Task: estimate the HSE result for a substitutional Cd impurity at the Mg site (Cd(Mg)) in MgAl2O4 spinel (remark: this charge state isn't settled).
Answer: nearest-neighbor Cd-O distance (charge state 0) 2.06 Å and off-center displacement of Cd (charge state 0) 0.00 Å

Q: What does DD-RSH-CAM give for a substitutional Cd impurity at the Ga site (Cd(Ga)) in α-Ga2O3 in #167 (remark: this charge state isn't settled)?
A: The nearest-neighbor Cd-O distance (charge state +3) is 2.09 Å, the off-center displacement of Cd (charge state +3) is 0.57 Å, the nearest-neighbor Cd-O distance (charge state +1) is 2.07 Å, the off-center displacement of Cd (charge state +1) is 0.01 Å, the nearest-neighbor Cd-O distance (charge state -1) is 2.10 Å and the off-center displacement of Cd (charge state -1) is 0.22 Å.

Q: What does r²SCAN give for Cd on Be's site in wurtzite BeO in P63mc?
A: The nearest-neighbor Cd-O distance (charge state +1) is 2.01 Å, the off-center displacement of Cd (charge state +1) is 0.09 Å, the nearest-neighbor Cd-O distance (charge state -1) is 2.12 Å, the off-center displacement of Cd (charge state -1) is 0.06 Å, the nearest-neighbor Cd-O distance (charge state -2) is 2.19 Å and the off-center displacement of Cd (charge state -2) is 0.12 Å.

Q: What does HSE give for Cd on Zn's site in Zn2SnO4 in P4122 (on the 4c site with 4 O neighbours at a mean 1.99 Å) (remark: this charge state isn't settled)?
A: The nearest-neighbor Cd-O distance (charge state 0) is 2.12 Å and the off-center displacement of Cd (charge state 0) is 0.02 Å.